DFT results

Crystal	Symmetry	Theory	Remark	Mixing energy relative to MgPd2Zn5 and MgAu2Zn5 in the Immm structure [meV per atom]
Mg2Pd3AuZn10	Cm	BEEF-vdW	doubtful: it includes the strain energy of another functional's geometry	1.339